{"compound": "fluorinated monoclinic HfO2(-111) surface at a F coverage of 18.3 nm⁻²", "system": "ligand transfer F* + GaCl3 → Cl* + GaFCl2, which hands Cl to a top Hf atom (originally bonded to 5 F and 3 O), in-plane supercell area: 1.31 nm2", "method": "r2SCAN+rVV10", "remark": "other bonds change too; the starting site has a lower form; the surface is metastable, as it has a lower form", "r(Cl-Hf) at the TS, bond formed [Å]": 2.44, "r(Ga-F) at the TS, bond formed [Å]": 1.91, "Ga-Cl separation at the saddle point (bond broken in the reaction) [Å]": 2.79, "lower bound for the TS imaginary mode (magnitude) [1/cm]": 58}